Computed values

* Ca₂ZnN₂ (I4/mmm), under biaxial strain of +1.6% in the (001) plane: GGA-PBE (remark: doubtful) mean electron mass 1.33 electron masses
* PTaBr8 (P2/m): PBE+D3(BJ) (remark: doubtful: the gap is so narrow that the bands may be inverted) mean electron mass 0.43 electron masses
* cubic barium titanium oxide (Pm-3m), +1% strain applied along the [111] axis: r²SCAN mean electron mass 0.64 electron masses [experimental value: BaTiO3 (P4mm): electron mass = 6.5 m_e (n-type)]
* 8H-carborundum, -0.75% strain applied along the [11-20] axis: GFN1-xTB (tight binding) (remark: doubtful) mean electron mass 0.54 electron masses [experimental value: unstrained SiC (alpha, wurtzite, P63mc): electron mass = 0.6 m_e (300 K)]
* Mg₂Zn₃O₅ (Imm2), under biaxial strain of +3% in the (010) plane: r²SCAN mean electron mass 0.27 electron masses
* PbZnSSe (P3m1): GGA-PBEsol mean electron mass 0.40 electron masses
* Sn₃S₄Se₂ (P-3m1), +1.5% (0001) biaxial strain, out-of-plane dimension fixed: PBE+D3(BJ) mean electron mass 0.37 electron masses
* Ga₃AlN₄ (P3m1), under biaxial strain of +0.5% in the (0001) plane: DFT-LDA mean electron mass 0.22 electron masses
* beta-tetrabromosilane: r2SCAN+D3(BJ) mean electron mass 0.73 electron masses
* Y₂AlInN₄ (R3m): GGA-PBE mean electron mass 0.36 electron masses
* BST 50/50 (BaSrTi₂O₆) (P4/mmm): GLLB-SC mean electron mass 0.76 electron masses
* Al₄NPAs₂ (Cm): r2SCAN+rVV10 mean electron mass 0.23 electron masses
* Li2Cu2NCl (Immm): GGA-PBE (remark: doubtful) mean electron mass 0.44 electron masses
* SnSiSe4 (C2): PBE+D3 mean electron mass 0.39 electron masses
* InB₃N₃P (Pmm2): revPBE+D3(BJ) (remark: doubtful: the gap is so narrow that the bands may be inverted) mean electron mass 0.60 electron masses
* ZrSi₃O₈ (P3m1): r2SCAN+rVV10 mean electron mass 0.73 electron masses
* MgPbSe₂ (R3m): GGA-PBE mean electron mass 0.51 electron masses
* GeTiO₄ (F-43m): BLYP (remark: doubtful) mean electron mass 3.52 electron masses
* SnGe5N8 (F-43m), +1.6% uniaxial strain along [001]: GGA-PBE mean electron mass 0.14 electron masses
* Sn₂PtS₆ (P-3m1): PW91 mean electron mass 0.40 electron masses
* YScGa₂N₄ (I-4): r²SCAN mean electron mass 0.57 electron masses
* KLaTi₂O₆ (P4/mmm), +2.4% shear deformation between [100] and [001]: TPSS mean electron mass 0.61 electron masses
* CdZn₃F₈ (C2/m): GLLB-SC mean electron mass 0.50 electron masses
* Zn₂SnGeO₆ (R3), under biaxial strain of +2.25% in the (0001) plane: GLLB-SC mean electron mass 0.25 electron masses
* HfZr₃Se₆S₂, free-standing 2D crystal: r²SCAN mean electron mass 0.34 electron masses
* Pb2MoO5 (C2/m), +2% uniaxial strain along [010], other dimensions held: DFT-LDA mean electron mass 1.13 electron masses
* Ge3Si3N8 (P-6): GGA-PBE mean electron mass 0.36 electron masses
* magnesium cobaltite (MgCo₂O₄) (Pmmn), under biaxial strain of -1.2% in the (100) plane: r²SCAN mean electron mass 1.17 electron masses
* MgScGaO₄ (R3m), under biaxial strain of -1.6% in the (0001) plane: DFT-LDA mean electron mass 0.41 electron masses
* Ga₂S₂Te (I4₁md), under biaxial strain of +2.4% in the (001) plane: r2SCAN+D3(BJ) mean electron mass 0.46 electron masses
* Na₂CuF₄ (P2₁/c), +2% strain applied along the [010] axis: SCAN (remark: doubtful) mean electron mass 6.32 electron masses
* LaScSi₂O₇ (C2), using the LaLuSi₂O₇ cell parameters: revTPSS mean electron mass 2.23 electron masses